Calculated properties

compound & symmetry & case & functional & remark & result & expt. \\
\hline
Mg2HgO3 & C2/m & - & r²SCAN & - & highest zone-centre vibration of the computed cell 707.0 cm⁻¹ & - \\
SrMoO4 & P2_1/m & - & PBE0 & - & highest zone-centre vibration of the computed cell 955.8 cm⁻¹ & - \\
BeCu2GeSe3S & Cm & - & r²SCAN & - & highest zone-centre vibration of the computed cell 512.8 cm⁻¹; energy of mixing from BeCu2GeS4 and BeCu2GeSe4 in the I-42m structure 4.059 meV/atom & - \\
SnZrI5Cl & P1 & - & CAM-B3LYP & doubtful: this method may have relaxed the cell to another structure than the given one & highest zone-centre vibration of the computed cell 354.0 cm⁻¹; energy of mixing from SnZrCl6 and SnZrI6 in the R-3 structure -13.76 meV/atom & - \\
InVO4 & I4_1/amd & - & PBEsol & - & highest zone-centre vibration of the computed cell 908.7 cm⁻¹ & - \\
Mo3WO8 & Pm-3m & - & PBEsol & doubtful: the cells may be in different spin or electronic states, so their differences needn't come from the stated change & highest zone-centre vibration of the computed cell 626.4 cm⁻¹ & - \\
TeO2 & P4_2/mbc & - & r2SCAN+D3(BJ) & - & highest zone-centre vibration of the computed cell 809.1 cm⁻¹ & - \\
Sn3As2Se6 & P-3 & - & PBEsol & - & highest zone-centre vibration of the computed cell 235.8 cm⁻¹ & - \\
Zr2Mo3Cr & R-3m & - & MACE-MPA-0 (machine-learned potential) & - & highest zone-centre vibration of the computed cell 225.8 cm⁻¹ & - \\
Cs2NaInBr3Cl3 & Fmm2 & - & r2SCAN+D3(BJ) & - & highest zone-centre vibration of the computed cell 262.7 cm⁻¹ & - \\
BaSrBiSbO6 & Cm & - & MACE-MPA-0 (machine-learned potential) & - & highest zone-centre vibration of the computed cell 666.8 cm⁻¹ & - \\
TaNb3N4O4 & Cm & - & r²SCAN & - & highest zone-centre vibration of the computed cell 935.9 cm⁻¹; energy of mixing from TaNO and NbNO in the C2/m structure 5.000 meV/atom & - \\
CaBrF & F-43m & - & r²SCAN & - & highest zone-centre vibration of the computed cell 241.9 cm⁻¹ & - \\
γ-H4NBr & - & - & r2SCAN+D3(BJ) & - & highest zone-centre vibration of the computed cell 3268 cm⁻¹ & - \\
AgNCS & P2_1/m & - & rVV10 & - & highest zone-centre vibration of the computed cell 2032 cm⁻¹ & - \\
Mg4STe2Se & Pm & - & HSE06 & - & highest zone-centre vibration of the computed cell 327.3 cm⁻¹; energy of mixing from Mg4STe3 and Mg4SSe3 in the Amm2 structure 16.82 meV/atom & - \\
K2IClF2 & I4mm & - & LDA & - & highest zone-centre vibration of the computed cell 366.6 cm⁻¹ & - \\
cubic BaPbO3 & - & - & SevenNet-l3i5 (machine-learned potential) & - & highest zone-centre vibration of the computed cell 566.3 cm⁻¹ & - \\
NiAu & R-3m & - & EAM (force field) & - & highest zone-centre vibration of the computed cell 211.1 cm⁻¹ & - \\
K2CaGe2S4 & C2/m & - & SevenNet-0+D3(BJ) (machine-learned potential) & - & highest zone-centre vibration of the computed cell 286.0 cm⁻¹ & - \\
Ca2ThS4 & Cmmm & - & r²SCAN & - & highest zone-centre vibration of the computed cell 287.0 cm⁻¹ & - \\
CuRhS2 & P-3m1 & - & r²SCAN & - & highest zone-centre vibration of the computed cell 331.9 cm⁻¹ & - \\
face-centered cubic Y & - & - & PBEsol & - & highest zone-centre vibration of the computed cell 136.8 cm⁻¹; Poisson's ratio (Hill average) 0.255; longitudinal speed of sound in a polycrystal 3.935 km/s; transverse speed of sound in a polycrystal 2.257 km/s; elastic Debye temperature 238.2 K & Y (P63/mmc): Poisson's ratio 0.243 (298 K), longitudinal speed of sound 4.1 km/s (293 K); Y (α, P63/mmc): transverse speed of sound 2420 m/s, or 2.42 km/s, Debye temperature 250 K (from elastic constants, sound velocity) \\
Sn2PbSTe2 & Cm & - & r²SCAN & doubtful: this method may have relaxed the cell to another structure than the given one & highest zone-centre vibration of the computed cell 200.4 cm⁻¹ & - \\
Ca2SnSe3 & P-3m1 & - & PBEsol & doubtful: it relaxed to a cell whose proportions differ from the given one's by over 8% & highest zone-centre vibration of the computed cell 245.6 cm⁻¹ & - \\
Fe4AsP & Imma & - & SevenNet-l3i5 (machine-learned potential) & not the ground state & highest zone-centre vibration of the computed cell 413.2 cm⁻¹ & - \\
LiTa3O8 & Cm & - & r²SCAN & - & highest zone-centre vibration of the computed cell 968.0 cm⁻¹ & - \\
La3Y2Si2O12 & C2/m & - & SevenNet-0 (machine-learned potential) & - & highest zone-centre vibration of the computed cell 665.3 cm⁻¹ & - \\
MnPdNi2 & C2/m & - & SevenNet-0 (machine-learned potential) & - & highest zone-centre vibration of the computed cell 238.7 cm⁻¹ & - \\
Sr2WO5 & C2/c & +1.2% (001) biaxial strain & HSE06 & - & highest zone-centre vibration of the computed cell 939.9 cm⁻¹; energy relative to the unstrained cell 1.524 meV/atom; mean in-plane stress, positive in tension 1.477 GPa & - \\
ZnBr2 & P42/nmc & - & PBEsol+D3(BJ) & - & highest zone-centre vibration of the computed cell 281.9 cm⁻¹ & - \\
NiCN2 & R-3m & -1.5% (0001) biaxial strain & PBEsol & - & highest zone-centre vibration of the computed cell 1971 cm⁻¹; largest spin moment on one atom 1.130 μB; energy relative to the unstrained cell 2.533 meV/atom; mean in-plane stress, positive in tension -2.951 GPa & - \\